Simulation summary

At the r²SCAN level, monoclinic InTlSc₂Se₄ (P2/m) shows a ΔE_mix vs. R-3m ScInSe₂ and R-3m ScTlSe₂ of 0.633 meV atom⁻¹.